First-principles data

At the PBEsol level, Mg3Zn3S2Te4 (space group P1) (remark: doubtful) shows an ε(0) of 10.
At the PBEsol level, Hf3ZrN4Se2 (space group Cm) shows an ε(0) of 25.
At the PBEsol level, RbBaAs (space group F-43m) (remark: doubtful) shows an ε(0) of 11.
According to r²SCAN+D3(BJ), Ba2CaH6 (space group Fm-3m) has an ε(0) of 45.